Ag on Bi's site in BiSbTe3 [P2/m] (an ordered alloy, in the growth that favours it most, with chemical potentials relative to the elements of -0.12 eV for Ag and -0.67 eV for Bi) was studied in r2SCAN+rVV10 with HSE06 band edges (remark: an unsure finite-size correction; not checked against measurements), where its E_form at the VBM (q = -2) equals 0.61 eV and its formation energy with the Fermi level at midgap equals 0.01 eV. Within r2SCAN on HSE06 geometries, C on the As site paired with an As monovacancy (C_As–V_As) in GaAs (charge -1, spin 1/2, about C1 symmetry, nucleus: Ga with 4 As at 2.45 to 2.48 Å, 4.09 Å from the atom with the most spin) (remark: this charge is never the stable one; the isotropic part lacks core polarization; in a test radical the isotropic part was over 25% off the all-electron value) is found to have an isotropic hf interaction constant a of ⁶⁹Ga of 164 MHz and an anisotropic part (A∥ − a_iso)/2 of the ⁶⁹Ga hyperfine interaction of 6.26 MHz. P21/c monoclinic Hf0.5Zr0.5O2 with cation-site Al (3.12%) and anion-site H (1.56%) (cell and ions relaxed to zero stress, single Zr16Hf15AlO63H SQS cell) was studied in hybrid DFT (HSE06) (remark: not checked against measurements), where its one third of the trace of the optical dielectric tensor equals 4.36. Within DFT (r2SCAN), Ge_Ta in a-Ta39Al14N47 (average over sites) (remark: not checked against measurements; a learned potential made the glass; sites were chosen for an easy hop of the host's atom) is found to have an energy gained on bringing a Ta vacancy from far away to a neighbouring site of -0.61 eV, a migration energy for exchange with a neighbouring Ta vacancy of 0.53 eV and a ΔEa vs Ta self-diffusion, vacancy hop (barrier difference − binding) of -0.12 eV.